Calculated properties

Compound & Space group & Case & Theory & Remark & Result \\
\hline
the reaction dmbd* + O* → CH3C(CH)C(CH2)CH3* + OH* on Ru(0001) & - & dmbd: 2,3-dimethylbutadiene & RPBE//rev-vdW-DF2 & - & E$_{a}$ relative to separately adsorbed reactants 1.35 eV \\
dissociative ionization of gas-phase AlHI$_{2}$ by electron impact to give AlI$_{2}$⁺ + H + 2e⁻ & - & - & r²SCAN-D4//ωB97X-D3(BJ) & not checked against measurements & minimum energy thermochemically required for the reaction at 0 K 10.51 eV \\
F on O's site in a stack of amorphous HfO2 between Ru(0001) electrodes & - & 3.0 Å from the electrode's outer plane at interface 1, in the amorphous HfO2, at a site bonded to 3 Hf + 1 Ru, 10.5×10¹³ per cm² & PBEsol & one site in one model; the defect moves or rebonds away from this site; includes another atom's leaving its site & number of electrons donated to the metal gate by the defect, Bader partitioning 0.29; QTAIM atomic charge of F -0.78 e \\
the gas-phase dissociation CrCp⁺ → Cr⁺ + Cp & - & - & ωB97M-V//ωB97X-D3(BJ) & not checked against measurements & 0 K dissociation energy 3.01 eV \\
diamond cubic Si & Fd-3m & interstitial Zn, charge +1, 1 unpaired electron & PBEsol & - & isotropic on-site force constant of Zn 5.3 eV/Å² \\
otherwise H-passivated Si(001)-2×1 surface & - & reaction Si2H5* + H* → SiH2* + SiH4(g) (elimination from an adsorbed fragment; the group's SiH3 leaves with the other site's H, and its Si atom bonds to that site) at the two atoms of one dimer (Ge-Si2H5 and Ge-H), periodic surface cell, 2.36 nm² & HSE06-D3(BJ)//r²SCAN+rVV10 with a ωB97M-V cluster correction & not checked against measurements & overall reaction energy, products separated 1.29 eV; ΔE$_{r}$ to the adsorbed product state, prior to desorption 0.98 eV; ΔE$_{des}$ of the gaseous product 0.31 eV \\
OH-functionalized amorphous InGaZnO$_{4}$ (6.9 groups/nm²) & - & reaction O-H* + InCl3 → O-InCl2* + HCl (first ligand exchange), slab area 1.16 nm² per cell & HSE06-D3(BJ)//r²SCAN+rVV10 & one patch of a glass that a learned potential made & calculated E$_{LUMO}$ − E$_{HOMO}$ of the thin slab before the step (surface states counted) 3.01 eV; highest occupied level of the slab relative to the vacuum level before the reaction -6.69 eV; E$_{LUMO}$ of the slab vs. vacuum (before the step) -3.68 eV; calculated thin-slab band gap including surface states at the transition state 2.92 eV; calculated final-state band gap E$_{g}$ of the thin slab (with surface states, without any gas-phase product) 2.97 eV; vacuum-referenced highest occupied level of the reacted slab once any volatile product has desorbed -7.34 eV \\
a-SiO$_{2}$ slab with 4.1 surface OH per nm² & - & reaction OH* + toluidine → C7H8N* + H2O (toluidine = p-toluidine), simulation cell cross-section 1.45 nm² & r²SCAN+rVV10 & not checked against measurements; one patch of a glass that a learned potential made; the slab has a lower form & adsorbed-product state energy with respect to the isolated reactants -0.48 eV; reaction energy to the fully separated products, referenced to the separated reactants 0.06 eV; gaseous product desorption energy 0.53 eV \\